* Au (space group Fm-3m), Pt on Au's site at the coherent twin boundary on (111): r²SCAN (VASP) (remark: this method missed its lab check) change in the fault energy per 1% of sites (estimated for a dilute random solution) 1.3 mJ/m²